At the r2SCAN with HSE06 band edges + a polaron self-interaction correction level, Y on Si's site in HfSiO4 (I41/amd) (remark: less sure for a partly filled d or f shell; the host's gap may be too narrow; the carriers probably lie mostly on the host's atoms; this method missed its lab check) shows a transition level above valence band (0/-1) of 2.22 eV and a transition level below conduction band (0/-1) of 5.03 eV.
At the r2SCAN+rVV10 level, a free-standing Hf₀.₅Zr₀.₅O₂ slab (parent phase: tetragonal P42/nmc, orientation: (001), cation layers: 6) (hkl for a 3.6 × 3.6 × 5.2 Å cell, Hf/Zr planes alternating, 2 × (O → 2 F) per face per 26 Å²) (remark: not checked against measurements; the film left that phase as it relaxed, and what it became depends on the search; the k-mesh can miss a band edge) shows an ionisation energy (mean of both faces) of 8.61 eV, an electron affinity (mean of both faces) of 3.85 eV and a calculated band gap (counting any surface states) of 4.75 eV.